{"compound": "bodieite (Bi2(SO4)(TeO3)2)", "system": "(310) face, outermost layer Bi, subsurface BiO, from the bulk band edges", "method": "HSE06 hybrid DFT", "conduction band minimum below the vacuum level [eV]": 2.04}